First-principles data

r2SCAN+U run on CsCoF4 in P-1, no. 2 finished: average Cs Bader charge = 0.94 e, average Co Bader charge = 1.96 e, average F Bader charge = -0.73 e
r2SCAN run on Sc5ZrIr6 in Immm, no. 71, 193Ir nuclear gamma resonance (NGR) spectrum finished: average Mössbauer isomer shift (IS) referenced to iridium metal = 1.20 mm/s
r2SCAN run on LaNpN3 in Pnma, no. 62 finished: cell volume per atom = 14.9 Å³ per atom
r2SCAN run on Ca2Ir3Si in R-3m, no. 166 (remark: metallic, and in good metals electrons carry most of the heat) finished: Wiedemann–Franz electronic thermal conductivity at 300 K = 10 W/m·K, Pugh's ratio B/G = 2.44, longitudinal speed of sound = 4.74 km/s, shear wave velocity = 2.44 km/s, average elastic wave velocity vm = 2.73 km/s, Debye temperature θD = 315 K, lower limit of lattice thermal conductivity = 0.80 W/m·K
r2SCAN+rVV10 run on K2CoS2 in Ibam, no. 72 finished: modulus of elasticity in shear = 12.8 GPa, modulus of elasticity in tension = 33.8 GPa, Poisson's ratio = 0.32, ρ = 2.67 g/cc, bulk modulus B = 31.6 GPa, universal anisotropic index = 1.2
r2SCAN+rVV10 run on Y4BiSbSe2 in P2/m, no. 10 finished: average Y Bader charge = 1.71 e, average Bi Bader charge = -1.73 e, average Sb Bader charge = -1.85 e, average Se Bader charge = -1.62 e
r2SCAN+rVV10 run on CaZn3Sb3 in P63/m finished: N(EF) with SOC = 0.37 per eV per atom
r2SCAN run on Mn4GaAlC2 in P-6m2 finished: number of electrons in occupied 3p states per Al atom = 2.4, EF-referenced center of mass of the occupied Al 3p partial DOS = -3.79 eV, number of electrons in occupied 2p states per C atom = 3.4, EF-referenced center of mass of the occupied C 2p partial DOS = -5.30 eV
r2SCAN run on BaPt4B in Pnma, no. 62 finished: average Bader volume per Ba atom = 22.0 Å3, average Bader volume per Pt atom = 19.2 Å3, average Bader volume per B atom = 6.1 Å3
r2SCAN run on Ba4Re6O19 in I23 finished: CIE 1976 lightness = 50, colour parameter a* = 5, CIE 1976 b* coordinate = 23, C*ab = 23
r2SCAN+U run on Sr2NiRuO6 in I4/m, no. 87 finished: number of electrons in occupied 3d states per Ni atom = 8.1, EF-referenced center of mass of the occupied Ni 3d partial DOS = -3.20 eV, number of electrons in occupied 4d states per Ru atom = 5.4, EF-referenced center of mass of the occupied Ru 4d partial DOS = -4.92 eV, number of electrons in occupied 2p states per O atom = 5.0, EF-referenced center of mass of the occupied O 2p partial DOS = -2.85 eV
r2SCAN run on Ba2Pt3CuSi4 in P-4m2, no. 115 finished: number of electrons in occupied 5p states per Ba atom = 6.0, EF-referenced center of mass of the occupied Ba 5p partial DOS = -12.86 eV, number of electrons in occupied 5d states per Pt atom = 9.0, EF-referenced center of mass of the occupied Pt 5d partial DOS = -3.84 eV, number of electrons in occupied 3d states per Cu atom = 9.7, EF-referenced center of mass of the occupied Cu 3d partial DOS = -3.26 eV
r2SCAN+U run on Ca2CrO3(PO4) in Cm, no. 8 finished: DOS effective mass md* of the conduction band = 5.6 mₑ, effective density of states for electrons at T = 300 K = 3.3e+20 per cm³, separation between the lowest conduction band and the next one of the same spin = 1.33 eV, absolute energy difference between the majority- and minority-spin conduction band edges = 0.88 eV, hole effective mass = 4.8 mₑ, density of states effective mass of holes = 3.3 mₑ
r2SCAN run on Zr3NiIr2Ga2Al in Amm2 finished: ε1 at 633 nm = 6.8, optical dielectric constant (imaginary part, 633 nm) = 24
HSE06 run on C9H10EuN3O9 in P-1, no. 2 finished: calculated bandgap energy = 2.42 eV
r2SCAN run on Fr2K(CO3)2 in C2/m finished: saturation magnetization = 0.056 T, spin polarisation at the Fermi level = -100 %